Relaxed structures from a DFT study of the reaction WCl5* → WCl4* + Cl* on Si-terminated tetragonal WSi2(112) precovered with 3.2 N(CH3)2 per nm²

They can include metastable forms and reference structures, such as a clean host or a free molecule. Learned potentials proposed many of the starting structures, and made any amorphous part.

A slab (C8H24N4Si60W24), relaxed in rev-vdW-DF2 with the first 48 atoms held:
120
Lattice="12.8777 0 0 -3.2607 9.6582 0 0 0 25" pbc="T T F"
Si 3.079 3.092 6
Si 9.518 3.092 6
Si -0.154 6.311 6
Si 6.285 6.311 6
Si 3.051 9.531 6
Si 9.49 9.531 6
Si 5.51 2.3 6.67
Si 11.949 2.3 6.67
Si 2.276 5.519 6.67
Si 8.715 5.519 6.67
Si -0.957 8.739 6.67
Si 5.482 8.739 6.67
W 1.479 1.485 7.322
W 7.918 1.485 7.322
W 4.685 4.705 7.322
W 11.124 4.705 7.322
W 1.451 7.924 7.322
W 7.89 7.924 7.322
Si 3.887 0.671 7.973
Si 10.326 0.671 7.973
Si 0.654 3.89 7.973
Si 7.093 3.89 7.973
Si 3.86 7.109 7.973
Si 10.299 7.109 7.973
Si 3.085 3.098 8.643
Si 9.524 3.098 8.643
Si -0.148 6.317 8.643
Si 6.29 6.317 8.643
Si 3.057 9.537 8.643
Si 9.496 9.537 8.643
W 5.493 2.283 9.294
W 11.932 2.283 9.294
W 2.26 5.503 9.294
W 8.699 5.503 9.294
W -0.973 8.722 9.294
W 5.465 8.722 9.294
Si 1.462 1.468 9.946
Si 7.901 1.468 9.946
Si 4.668 4.688 9.946
Si 11.107 4.688 9.946
Si 1.435 7.907 9.946
Si 7.874 7.907 9.946
Si 3.893 0.676 10.616
Si 10.332 0.676 10.616
Si 0.66 3.896 10.616
Si 7.099 3.896 10.616
Si 3.866 7.115 10.616
Si 10.304 7.115 10.616
W 3.082 3.092 11.259
W 9.523 3.095 11.256
W -0.151 6.314 11.258
W 6.283 6.317 11.265
W 3.052 9.533 11.269
W 9.495 9.531 11.251
Si 5.503 2.307 11.89
Si 11.945 2.302 11.876
Si 2.277 5.527 11.875
Si 8.715 5.519 11.879
Si -0.953 8.737 11.876
Si 5.478 8.741 11.887
Si 1.45 1.462 12.762
Si 7.909 1.451 12.783
Si 4.673 4.667 12.787
Si 11.105 4.673 12.797
Si 1.433 7.899 12.77
Si 7.877 7.887 12.78
W 3.908 0.698 13.163
W 10.358 0.686 13.154
W 0.677 3.911 13.156
W 7.122 3.911 13.159
W 3.887 7.14 13.174
W 10.324 7.13 13.165
Si 9.47 9.488 13.843
Si 3.064 3.025 13.876
Si 9.51 3.02 13.858
Si -0.162 6.27 13.867
Si 6.29 6.258 13.868
Si 3.053 9.49 13.874
Si 2.438 5.448 14.348
Si -0.901 8.761 14.354
Si -0.754 2.237 14.51
Si 5.758 2.209 14.521
Si 8.917 5.43 14.517
Si 5.738 8.652 14.525
N -0.642 2.186 16.247
N 5.5 2.273 16.25
H 5.87 4.346 16.318
N 8.995 5.393 16.252
N 5.565 8.688 16.259
H 9.288 1.083 16.358
H -0.016 4.194 16.363
H 9.756 7.351 16.36
H 4.992 0.24 16.502
H 11.6 0.185 16.478
H 8.208 3.447 16.47
H 5.002 6.668 16.477
C 8.757 0.316 16.941
C 5.323 3.574 16.879
H 4.251 3.866 16.911
C 12.115 0.977 17.043
C 4.807 1.218 16.969
H 3.708 1.38 16.983
C -0.074 3.297 16.995
C 9.528 6.504 17.022
C 4.922 7.624 17.012
H 7.709 0.652 17.07
C 8.707 4.224 17.066
H 3.843 7.828 17.176
H 0.234 0.597 17.346
H 0.949 3.066 17.357
H 9.639 3.797 17.489
H 10.46 6.217 17.55
H 8.796 6.84 17.782
H 9.223 0.247 17.941
H -0.7 3.527 17.878
H 5.7 3.556 17.918
H 8.044 4.489 17.91
H 5.161 1.178 18.016
H 11.535 1.173 17.963
H 5.404 7.515 18.001
